Computed values

We ran r2SCAN+rVV10 on the band of the antisymmetric C-H stretch of CH3 bonded to N (the lower in wavenumber of 2 such; 2 modes per cell) at the reacting site before the step O-H* + (O)2Hf(C5H5)(NMe2)* → (O)3Hf(C5H5)* + HNMe2 (earlier: HfCp(NMe2)3 binds at O-H and loses NMe2 as HNMe2, then the grafted group loses NMe2 as HNMe2 to another O-H) on amorphous SiO2 with 4.1 OH per nm² (1.5 nm² cell) (remark: one small patch, and a learned potential made the glass) and found that its average length of the stretching bonds is 1.099 Å and its longitudinal Cartesian force constant between the bonded atoms is 28.2 eV/Å².